antipolar orthorhombic (Pbca) Hf0.5Zr0.5O2, clamped to the polar phase's (111) plane at +2% biaxial strain, in its own lowest orientation, one quasi-random Hf16Zr16O64 cell
functional: r2SCAN+rVV10
mean q_B(Hf): 2.73 e
mean q_B(Zr): 2.69 e
mean q_B(O): -1.36 e